Simulation summary

[an independent-particle absorption spectrum (r²SCAN, shifted to HSE06's gap)] F6GeHg3 (R-3) (remark: by direct transitions alone, 0.44 eV above the indirect gap): photon energy at α = 1 × 10⁴ cm⁻¹ = 3.36 eV
[r²SCAN+rVV10] FeGaTe2 (iron gallium telluride) (C2/m): net spin moment = 0.0 μB/atom